Calculations on interstitial P in zinc-blende InP (F-43m) (charge 0, spin 1/2, about Cs symmetry, nucleus: P with 4 In at 2.53 to 2.56 Å, 4.93 Å from the atom with the most spin, mean of 2 alike) with PBEsol on HSE06 geometries (remark: the isotropic part lacks core polarization; in a test radical the isotropic part was over 25% off the all-electron value) yield an isotropic hfcc a(³¹P) of 70.4 MHz and a ³¹P anisotropic hyperfine coupling constant b (A∥ = a + 2b) of 10.1 MHz.
With DD-PBE0 on HSE06 geometries, we obtain for the gallium vacancy in zinc blende gallium(III) phosphide (charge -1, spin 1, about C3v symmetry, nucleus: P with 4 Ga at 2.36 to 2.39 Å, 3.91 Å from the atom with the most spin, mean of 6 alike) (remark: the isotropic part lacks core polarization) an isotropic hfcc a(³¹P) of 13.8 MHz and a ³¹P anisotropic hyperfine coupling constant b (A∥ = a + 2b) of 8.35 MHz.